First-principles data

Task: estimate the r2SCAN meta-GGA result for lithium magnesium germanate (Pmn2_1).
Answer: K0 91 GPa

Task: estimate the r2SCAN meta-GGA result for VTa2N3 (P-62m).
Answer: K0 343 GPa

Q: What does r2SCAN+rVV10 give for WNa3KO5 (C2/m)?
A: The K0 is 58 GPa.

Q: What does r2SCAN+rVV10 give for TaNbB2O8 (I-4m2)?
A: The K0 is 296 GPa.

Q: What does r2SCAN meta-GGA give for BYF (C2/m)?
A: The K0 is 89 GPa.

Q: What does r2SCAN meta-GGA give for ReAl2O6 (P-31m)?
A: The K0 is 268 GPa.

Task: estimate the r2SCAN meta-GGA result for Cu2ScC2 (P-3m1).
Answer: K0 186 GPa

Task: estimate the DFT (PBE) result for Ag2Mg4Gd3 (P-6).
Answer: K0 46 GPa

Task: estimate the r2SCAN+rVV10 result for CsZnSb (P63/mmc).
Answer: K0 29 GPa

Task: estimate the r2SCAN+rVV10 result for LiHo(CN2)2 (C2/m).
Answer: K0 75 GPa

Task: estimate the r2SCAN meta-GGA result for LaGa2Ge2 (P-3m1).
Answer: K0 68 GPa

Task: estimate the r2SCAN+rVV10 result for ThLaPSe3 (P2_1/m).
Answer: K0 82 GPa

Task: estimate the r2SCAN+rVV10 result for AuCsS3 (P2_1/c).
Answer: K0 17 GPa

Task: estimate the r2SCAN meta-GGA result for brannerite-type magnesium metavanadate (C2/m).
Answer: K0 59 GPa

Task: estimate the r2SCAN+U result for CoCu2O3 (Pmmn).
Answer: K0 114 GPa

Task: estimate the DFT (PBE) result for ZrTi4N5 (C2/m).
Answer: K0 261 GPa

Q: What does r2SCAN meta-GGA give for V3Ta2B4 (P-6m2)?
A: The K0 is 279 GPa.

Q: What does r2SCAN meta-GGA give for CoBe4B (F-43m)?
A: The K0 is 166 GPa.

Q: What does r2SCAN meta-GGA give for AgMgY (P-62m)?
A: The K0 is 62 GPa.

Task: estimate the r2SCAN meta-GGA result for Zr3Ta5V16 (P-43m) (no spin).
Answer: K0 178 GPa

Task: estimate the r2SCAN meta-GGA result for perovskite VEuO3.
Answer: K0 192 GPa

Q: What does r2SCAN meta-GGA give for NiTh2C3 (Immm)?
A: The K0 is 167 GPa.

Task: estimate the r2SCAN meta-GGA result for TiVNiAl7 (I4/mmm) (no spin).
Answer: K0 129 GPa

Task: estimate the r2SCAN meta-GGA result for V2NaRbO6 (P-4).
Answer: K0 20 GPa